At the r2SCAN level, triclinic Mo₄V₂O₁₇ (P1̄) shows a density of 4.00 g/cm³, an energy above competing phases of 22 meV/atom and a cohesive energy of 5.66 eV/atom.